Computed values

At the r²SCAN level, CsK2YNb2O8 (P-3m1) shows an orientationally averaged electronic relative permittivity ε$_{r}$,∞ of 3.090, a static refractive index n(0) averaged over directions of 1.758 and a birefringence Δn (n$_{e}$ − n$_{o}$) of 0.014.